Calculated properties

Within G0W0 from r²SCAN, Hf4In5Al [P4/m] is found to have an excited-electron lifetime at 2 eV from one-shot GW of 8.0 fs, an inelastic mean free path of electrons at 2 eV from one-shot GW of 2.9 nm, an inelastic mean free path of electrons at 5 eV from one-shot GW of 0.7 nm, an inelastic lifetime τ of 2 eV holes in the G0W0 approximation of 6.3 fs and a G0W0 hole inelastic mean free path at 2 eV of 2.6 nm.